DFT results

GeSi$_{2}$V$_{5}$ (211) (I4/mcm) was studied in PBEsol, where its surface energy equals 2.70 J/m2. Within r²SCAN, HgLu$_{3}$N (110) (Pm$\bar{3}$m) is found to have a surface energy of 1.49 J/m2. F$_{48}$In$_{8}$MnP$_{7}$ (10$\bar{1}$) (P1) was studied in r²SCAN (remark: perhaps lowered by a distortion), where its surface energy equals 0.15 J/m2. Within r²SCAN, AgSY$_{2}$ (101) (Cmcm) is found to have a surface energy of 0.87 J/m2. MgNSc$_{3}$ (310) (Pm$\bar{3}$m) was studied in r²SCAN, where its surface energy equals 1.56 J/m2. Within r²SCAN, AgPd$_{5}$Se$_{8}$ (311) (F$\bar{4}$3m) is found to have a surface energy of 0.56 J/m2. The (010) surface of CuGa11Se30 (P1) was studied in r²SCAN+rVV10, where its surface energy equals 0.15 J/m2. The (100) surface of MnPtZn2 (Pmmn) was studied in r²SCAN, where its surface energy equals 1.31 J/m2. Within r²SCAN, P$_{2}$Pd$_{2}$Zr (10$\bar{1}$2) (P$\bar{3}$m1) is found to have a surface energy of 0.86 J/m2. CGeZr$_{3}$ (011) (Cmcm) was studied in r²SCAN, where its surface energy equals 1.92 J/m2. The (100) surface of TlLaMo2O8 (I-4) was studied in r²SCAN, where its surface energy equals 0.55 J/m2. The (001) surface of Ba3Zr2O7 (I4/mmm) was studied in r²SCAN+rVV10, where its surface energy equals 0.73 J/m2.